Ga3AlAs2Sb2 in No. 5, neutral antisite gallium on the aluminum sublattice (Ga_Al), relative to the pure elements, supercell of 32 atoms / MACE-MPA-0 (machine-learned potential) / ΔE_f 0.15 eV
CaAg2SnS4 in No. 121, (1 0 0) facet, 9.2-Å-thick slab / r2SCAN+D3(BJ)-ATM (remark: doubtful: it includes the strain energy of another functional's geometry) / surface formation energy 0.79 J m⁻²